Simulation summary

HfO2 on GaAs(110), model's 2 Ga atoms bonded to three As and one H in the GaAs in a stack; PBEsol on HSE06 geometries (remark: atoms' shifts narrowly missed their lab check; one small model of the interface); mean initial-state Ga 2p binding-energy shift (relative to the mean line inside the GaAs) -0.42 eV; lowest initial-state Ga 2p binding-energy shift (relative to the mean line inside the GaAs) -0.53 eV; highest initial-state Ga 2p binding-energy shift (relative to the mean line inside the GaAs) -0.30 eV
Al2O3 on In0.5Ga0.5As(110), model's 8 Ga atoms bonded to three As and one O in the In0.5Ga0.5As in a stack; PBEsol on HSE06 geometries (remark: atoms' shifts narrowly missed their lab check; one small model of the interface; the alloy is an ordered stand-in); mean initial-state Ga 2p binding-energy shift (relative to the mean line inside the In0.5Ga0.5As) 0.02 eV; lowest initial-state Ga 2p binding-energy shift (relative to the mean line inside the In0.5Ga0.5As) -0.31 eV; highest initial-state Ga 2p binding-energy shift (relative to the mean line inside the In0.5Ga0.5As) 0.34 eV